Simulation summary

| compound | symmetry | system | functional | S (900 K, doping 1e+18 cm⁻³) [μV K⁻¹] | S (900 K, doping 1e+19 cm⁻³) [μV K⁻¹] | S (900 K, doping 1e+20 cm⁻³) [μV K⁻¹] | S (900 K, doping 1e+21 cm⁻³) [μV K⁻¹] |
|---|---|---|---|---|---|---|---|
| Ba2ZnBi2 | Ibam | holes | HSE06 with spin–orbit coupling | 27 | 32 | 73 | 52 |